| formula | symmetry | system | method | result |
|---|---|---|---|---|
| rhombohedral ordered Sn0.1Si0.4Ge0.5 | R3m | (10-10) plane strained biaxially by -1.5% | PET-OMat-S (machine-learned potential) | strain-induced change in total energy 4.898 meV/atom; mean in-plane normal stress in the tension-positive convention -2.275 GPa |
| 1T-HfSe2 | P-3m1 | (0001) plane strained biaxially by +1% | PBE+rVV10L | strain-induced change in total energy 2.074 meV/atom; mean in-plane normal stress in the tension-positive convention 1.294 GPa |
| tetragonal ordered Ba0.5Sr0.5TiO3 | P4/mmm | (100) biaxial strain, ε_∥ = +2.4%, ε_⊥ = 0 | CHGNet 0.3.0 (machine-learned potential) | strain-induced change in total energy 15.78 meV/atom; mean in-plane normal stress in the tension-positive convention 7.843 GPa |
| tetragonal ordered Ge0.25Si0.75 | P-4m2 | (100) plane strained biaxially by +3.6% | r2SCAN meta-GGA | strain-induced change in total energy 33.73 meV/atom; mean in-plane normal stress in the tension-positive convention 6.873 GPa |
| Mg2Cd2I5Cl3 | - | sheet, +2% biaxial strain in its plane | MACE-MPA-0 (machine-learned potential) | strain-induced change in total energy 3.874 meV/atom; mean normal membrane stress (tension positive) 0.600 N/m |
| B1 InN | - | [001] axis strained by +1.6%, remaining dimensions unchanged | rSCAN | strain-induced change in total energy 0.976 meV/atom; uniaxial stress σ (positive in tension) 3.209 GPa |
| tetragonal SnZrBa2O6 | P4/mmm | (110) biaxial strain, ε_∥ = +2.4%, ε_⊥ = 0 | GGA-PBEsol | strain-induced change in total energy 17.44 meV/atom; mean in-plane normal stress in the tension-positive convention 7.998 GPa |
| orthorhombic Ag2S | Cmcm | (001) plane strained biaxially by -1% | RPBE | strain-induced change in total energy 0.735 meV/atom; mean in-plane normal stress in the tension-positive convention -0.721 GPa |